DFT results

formula; space group; system; method; remark; ⁴⁷Ti isotropic hyperfine coupling constant [MHz]; ⁴⁷Ti anisotropic hyperfine coupling b (A∥ = a + 2b) [MHz]
rutile titania; P4₂/mnm; osmium on the titanium site (Os_Ti), charge -1, spin 1/2, about C2h symmetry, nucleus: Ti with 6 O at 1.87 to 2.05 Å, 2.84 Å from the atom with the most spin, mean of 2 alike; PBEsol on HSE06 geometries; hardly checked against measurements for such a metal; -0.17; -0.26